Calculated properties

| crystal | system | method | remark | Hf 4f7/2 core-level shift excluding final-state screening, relative to the same line of the substrate [eV] |
|---|---|---|---|---|
| hydroxylated monoclinic HfO₂(1̄11) surface (2.3 terminal OH/nm², 2.3 bridging OH/nm²) | surface Hf atom (bonded to 6 O, and to O of the adsorbate; 1.7 Å below the adsorbate-free surface's top heavy atom; one of 3 alike) beside intact adsorbed dicobalt hexacarbonyl tert-butylacetylene, coverage 0.76 per nm² | r2SCAN ΔSCF on r2SCAN+rVV10 geometries | its lab check passed, but had no case like this; less sure for a transition metal in a compound | 0.22 |